When B on N's site next to Mg on B's site in h-BN (P63/mmc) (at the measured lattice, charge +1, atom: Mg with 5 N at 2.26 to 2.69 Å and 7 B at 2.30 to 2.68 Å, part of the defect) is calculated with r²SCAN ΔSCF (remark: such values missed their lab check, which had only other elements; the frozen core may make Mg's shifts 10 to 20% too large; less sure, as charge may have moved towards the hole), the Mg 2p core-level binding energy shift relative to substitutional Mg on the B site in charge state -1 is 4.90 eV and the final-state component of the Mg 2p CLS (vs. Mg_B with q = -1) is -0.29 eV.